{"compound": "Ir₁₂CoRu₂", "space_group": "I4/m", "method": "r2SCAN", "ρ [g cm⁻³]": 20.29, "mean nearest-neighbour (NN) spacing [angstrom]": 2.694, "length of lattice vector a [angstrom]": 6.050, "c-axis length [angstrom]": 11.48, "average bond length from Co to its 12 closest atoms [angstrom]": 2.700, "average bond length from Ru to its 12 closest atoms [angstrom]": 2.704}